Formula  Symmetry  Case  Theory  Remark  Specific surface energy [J m⁻²]
Au2In3 intermetallic  P63/mmc  (0001) surface, 19.9 Å slab  WC  doubtful: it includes the strain energy of another functional's geometry  0.7
YCuBi2 intermetallic  P4/nmm  (100) surface, 9.0 Å slab  r²SCAN+D3(BJ)  -  0.9
Cd4ZnS4Te (100)  I-4m2  6.2 Å slab  LDA  doubtful: it includes the strain energy of another functional's geometry  0.5
V2Ru2Ga  Cmcm  (001) surface, 8.3 Å film  MS-PBEl  doubtful: it includes the strain energy of another functional's geometry  2.5